First-principles data

Within transition-state theory with Eckart tunneling on PW6B95-D3(BJ)//ωB97X-D3(BJ), WCl₄F₂ + HF → WCl₃F₃ + HCl (gas-phase protonolysis) (remark: the same calculation in ωB97M-V missed its lab check on rates) is found to have a log10 of the rate constant in cm³ molecule⁻¹ s⁻¹ (100 °C, high-pressure limit) of -22.9, a log10 of the rate constant in cm³ molecule⁻¹ s⁻¹ (200 °C, high-pressure limit) of -20.8, a log10 of the rate constant in cm³ molecule⁻¹ s⁻¹ (300 °C, high-pressure limit) of -19.4 and a log10 of the rate constant in cm³ molecule⁻¹ s⁻¹ (400 °C, high-pressure limit) of -18.4.

Within transition-state theory with Eckart tunneling on PW6B95-D3(BJ)//ωB97X-D3(BJ), gas-phase Cu(Me-amd) + H -> Cu(CH₃NC(CH₂)NCH₃) + H₂ (Me-amd: N,N'-dimethylacetamidinate) (remark: not checked against measurements) is found to have a log10 of the rate constant in cm³ molecule⁻¹ s⁻¹ (100 °C, high-pressure limit) of -13.9, a log10 of the rate constant in cm³ molecule⁻¹ s⁻¹ (200 °C, high-pressure limit) of -13.4, a log10 of the rate constant in cm³ molecule⁻¹ s⁻¹ (300 °C, high-pressure limit) of -12.9 and a log10 of the rate constant in cm³ molecule⁻¹ s⁻¹ (400 °C, high-pressure limit) of -12.6.

the ligand redistribution IrCl₃(g) + SiH₂I₂(g) → IrCl₂I(g) + SiH₂ClI(g) was studied in transition-state theory with Eckart tunneling on PW6B95-D3(BJ)//ωB97X-D3(BJ) (remark: not checked against measurements; overstated, as the saddle lies below the reactants; strong spin-orbit coupling is left out), where its log10 of the rate constant in cm³ molecule⁻¹ s⁻¹ (100 °C, high-pressure limit) equals -9.8, its log10 of the rate constant in cm³ molecule⁻¹ s⁻¹ (200 °C, high-pressure limit) equals -10.3, its log10 of the rate constant in cm³ molecule⁻¹ s⁻¹ (300 °C, high-pressure limit) equals -11.1 and its log10 of the rate constant in cm³ molecule⁻¹ s⁻¹ (400 °C, high-pressure limit) equals -11.8.

the gas-phase reaction between Ta(CH₃)₃Cl₂ and atomic Cl yielding Ta(CH₂)(CH₃)₂Cl₂ and HCl by abstraction was studied in transition-state theory with Eckart tunneling on CCSD(T)//ωB97X-D3(BJ) (remark: not checked against measurements; overstated, as the saddle lies below the reactants; its basis overbinds saddles with such heavy atoms, so the barrier is probably too low), where its log10 of the rate constant in cm³ molecule⁻¹ s⁻¹ (100 °C, high-pressure limit) equals -10.1, its log10 of the rate constant in cm³ molecule⁻¹ s⁻¹ (200 °C, high-pressure limit) equals -10.4, its log10 of the rate constant in cm³ molecule⁻¹ s⁻¹ (300 °C, high-pressure limit) equals -10.5 and its log10 of the rate constant in cm³ molecule⁻¹ s⁻¹ (400 °C, high-pressure limit) equals -10.6.

the gas-phase protolysis RhCl3 + H2O2 → Rh(OOH)Cl2 + HCl was studied in transition-state theory with Eckart tunneling on r2SCAN-D4//ωB97X-D3(BJ) (remark: the same calculation in ωB97M-V missed its lab check on rates; a ground state's spin is unsure; overstated, as the saddle lies below the reactants), where its log10 of the rate constant in cm³ molecule⁻¹ s⁻¹ (100 °C, high-pressure limit) equals -9.4, its log10 of the rate constant in cm³ molecule⁻¹ s⁻¹ (200 °C, high-pressure limit) equals -9.4, its log10 of the rate constant in cm³ molecule⁻¹ s⁻¹ (300 °C, high-pressure limit) equals -9.6 and its log10 of the rate constant in cm³ molecule⁻¹ s⁻¹ (400 °C, high-pressure limit) equals -10.0.

the metathesis reaction RhF₆(g) + SiH₃N(CH₃)₂(g) → Rh(N(CH₃)₂)F₅(g) + SiH₃F(g) was studied in transition-state theory with Eckart tunneling on r2SCAN-D4//ωB97X-D3(BJ) (remark: not checked against measurements; in ωB97M-V at 300 °C it's limited by collisions, so only an upper bound; needs a change of spin, so may be far slower; overstated, as the saddle lies below the reactants; a path in another spin may be far faster), where its log10 of the rate constant in cm³ molecule⁻¹ s⁻¹ (100 °C, quartet path, high-pressure limit) equals -9.5, its log10 of the rate constant in cm³ molecule⁻¹ s⁻¹ (200 °C, quartet path, high-pressure limit) equals -9.5, its log10 of the rate constant in cm³ molecule⁻¹ s⁻¹ (300 °C, quartet path, high-pressure limit) equals -9.4 and its log10 of the rate constant in cm³ molecule⁻¹ s⁻¹ (400 °C, quartet path, high-pressure limit) equals -9.4.

the gas-phase ligand exchange TaH3(CH3O)2 + AlH3 → TaH4(CH3O) + AlH2(CH3O) was studied in transition-state theory with Eckart tunneling on PW6B95-D3(BJ)//ωB97X-D3(BJ) (remark: not checked against measurements; in ωB97M-V at 300 °C it's limited by the products' separation, so only an upper bound; overstated, as the saddle lies below the reactants; the pair may be trapped as a complex), where its log10 of the rate constant in cm³ molecule⁻¹ s⁻¹ (100 °C, high-pressure limit) equals -18.4, its log10 of the rate constant in cm³ molecule⁻¹ s⁻¹ (200 °C, high-pressure limit) equals -16.1, its log10 of the rate constant in cm³ molecule⁻¹ s⁻¹ (300 °C, high-pressure limit) equals -14.6 and its log10 of the rate constant in cm³ molecule⁻¹ s⁻¹ (400 °C, high-pressure limit) equals -13.5.

Within transition-state theory with Eckart tunneling on PW6B95-D3(BJ)//ωB97X-D3(BJ), the gas-phase abstraction Rh(MeCp)(chd) + O → Rh(cyclo[CH2CHCHCHCHCH])(MeCp) + OH (chd: 1,3-cyclohexadiene) (remark: not checked against measurements; in ωB97M-V at 300 °C it's limited by collisions, so only an upper bound; overstated, as the saddle lies below the reactants; the pair may be trapped as a complex) is found to have a log10 of the rate constant in cm³ molecule⁻¹ s⁻¹ (100 °C, high-pressure limit) of -9.2, a log10 of the rate constant in cm³ molecule⁻¹ s⁻¹ (200 °C, high-pressure limit) of -9.2, a log10 of the rate constant in cm³ molecule⁻¹ s⁻¹ (300 °C, high-pressure limit) of -9.2 and a log10 of the rate constant in cm³ molecule⁻¹ s⁻¹ (400 °C, high-pressure limit) of -9.1.

Within transition-state theory with Eckart tunneling on ωB97M-V//ωB97X-D3(BJ), the gas-phase oxidative addition CoCl2 + CH3OH → CoH(CH3O)Cl2 (remark: this method missed its lab check on rates; needs a change of spin, so may be far slower; may be far slower at low pressure; a path in another spin may be far faster) is found to have a log10 of the rate constant in cm³ molecule⁻¹ s⁻¹ (100 °C, doublet path, high-pressure limit) of -51.1, a log10 of the rate constant in cm³ molecule⁻¹ s⁻¹ (200 °C, doublet path, high-pressure limit) of -43.1, a log10 of the rate constant in cm³ molecule⁻¹ s⁻¹ (300 °C, doublet path, high-pressure limit) of -37.8 and a log10 of the rate constant in cm³ molecule⁻¹ s⁻¹ (400 °C, doublet path, high-pressure limit) of -34.1.

the gas-phase addition MoO2Br2 + HCOOH → MoO(HCOO)(OH)Br2 was studied in transition-state theory with Eckart tunneling on PBE0-D3(BJ)//ωB97X-D3(BJ) (remark: not checked against measurements; may be far slower at low pressure), where its log10 of the rate constant in cm³ molecule⁻¹ s⁻¹ (100 °C, high-pressure limit) equals -17.2, its log10 of the rate constant in cm³ molecule⁻¹ s⁻¹ (200 °C, high-pressure limit) equals -16.8, its log10 of the rate constant in cm³ molecule⁻¹ s⁻¹ (300 °C, high-pressure limit) equals -16.5 and its log10 of the rate constant in cm³ molecule⁻¹ s⁻¹ (400 °C, high-pressure limit) equals -16.2.

Within transition-state theory with Eckart tunneling on CCSD(T)//ωB97X-D3(BJ), the ligand redistribution TaH₂F₃(g) + SiH₄(g) → TaH₃F₂(g) + SiH₃F(g) (remark: not checked against measurements; its basis overbinds saddles with such heavy atoms, so the barrier is probably too low) is found to have a log10 of the rate constant in cm³ molecule⁻¹ s⁻¹ (100 °C, high-pressure limit) of -21.5, a log10 of the rate constant in cm³ molecule⁻¹ s⁻¹ (200 °C, high-pressure limit) of -19.8, a log10 of the rate constant in cm³ molecule⁻¹ s⁻¹ (300 °C, high-pressure limit) of -18.6 and a log10 of the rate constant in cm³ molecule⁻¹ s⁻¹ (400 °C, high-pressure limit) of -17.8.

the insertion channel of the gas-phase SiF₂ + YCl₃ reaction leading to Y(SiClF₂)Cl₂ was studied in transition-state theory with Eckart tunneling on r2SCAN-D4//ωB97X-D3(BJ) (remark: the same calculation in ωB97M-V missed its lab check on rates; overstated, as the saddle lies below the reactants; may be far slower at low pressure), where its log10 of the rate constant in cm³ molecule⁻¹ s⁻¹ (100 °C, high-pressure limit) equals -9.9, its log10 of the rate constant in cm³ molecule⁻¹ s⁻¹ (200 °C, high-pressure limit) equals -10.7, its log10 of the rate constant in cm³ molecule⁻¹ s⁻¹ (300 °C, high-pressure limit) equals -11.3 and its log10 of the rate constant in cm³ molecule⁻¹ s⁻¹ (400 °C, high-pressure limit) equals -11.7.